Calculated properties

Compound & Space group & Method & Result \\
\hline
VZnGa & P4/nmm, No. 129 & r2SCAN & V 3d partial density of states at the Fermi level per eV per V atom 0.90; Zn 3d partial density of states at the Fermi level per eV per Zn atom 0.008; Ga 4s partial density of states at the Fermi level per eV per Ga atom 0.042; Ga 4p partial density of states at the Fermi level per eV per Ga atom 0.19 \\
YZnAsO & P4/nmm & r2SCAN & average volume per atom 17.2 Å^3/atom \\
CuCoF5 & C2/c, No. 15 & r2SCAN+U & Cu 3d PDOS per atom integrated over occupied states 9.1; band center ε_3d − E_VBM of occupied Cu states -2.45 eV; Co 3d PDOS per atom integrated over occupied states 6.6; band center ε_3d − E_VBM of occupied Co states -4.48 eV; F 2p PDOS per atom integrated over occupied states 5.7; band center ε_2p − E_VBM of occupied F states -2.54 eV \\
FeIn(AsO4)2 & I-4m2, No. 119 & r2SCAN+U & bulk modulus K 161 GPa \\